Calculated properties

formula	symmetry	system	functional	remark	result
m-zirconium dioxide	-	nitrogen–nitrogen complex (N_O–N_O), q = +3, S = 1/2, 3-fold and 3-fold coordinated O sites with mean Zr–O distances of 2.09 and 2.09 Å, approximate C1 symmetry	PBEsol on HSE06 geometries	-	net unpaired spin on all nitrogen atoms combined 0.71 electrons; net unpaired spin on all oxygen atoms combined 0.14 electrons; net unpaired spin on all zirconium atoms combined 0.14 electrons
beta-silicon nitride	-	silicon–titanium complex (Si_N–Ti_Si), charge state +2, total spin 3/2, N site with CN = 3 (avg. N–Si 1.74 Å), point group ≈ Cs	PBEsol on HSE06 geometries	the ground state is unsure	net unpaired spin on all nitrogen atoms combined 0.40 electrons; net unpaired spin on all silicon atoms combined 0.54 electrons; net unpaired spin on all titanium atoms combined 2.06 electrons
Si2N2O	Cmc21	vanadium (V, which isn't a vacancy) on Si's site, charge -1, spin 1, about C1 symmetry	PBEsol on HSE06 geometries	-	net unpaired spin on all nitrogen atoms combined 0.13 electrons; net unpaired spin on all oxygen atoms combined 0.03 electrons; net unpaired spin on all silicon atoms combined 0.08 electrons; net unpaired spin on all vanadium atoms combined 1.75 electrons
quartz (silicon dioxide)	P3_221	nitrogen–sodium complex (N_O–Na_i), charge state +1, total spin 1/2, approximate point group C1	PBEsol on HSE06 geometries	-	net unpaired spin on all nitrogen atoms combined 0.80 electrons; net unpaired spin on all sodium atoms combined 0.00 electrons; net unpaired spin on all oxygen atoms combined 0.19 electrons; net unpaired spin on all silicon atoms combined 0.01 electrons